Crystal & Space group & Theory & Shear elastic modulus [GPa] & Tensile modulus [GPa] \\
\hline
monoclinic Y8Ni3SnF32 & C2/m & r²SCAN+U & 28 & 73 \\